Computed values

At the rev-vdW-DF2 level, TaI3(ads) on Al3Ta(110) with Al termination shows a minimum Ta-Ta bond length between adsorbate and surface of 2.65 angstrom, a d(Ta_ads–Al_surf), shortest of 2.74 angstrom, a d(I_ads–Al_surf), shortest of 2.94 angstrom and a length of the longest Ta-I bond within the adsorbed species of 2.99 angstrom.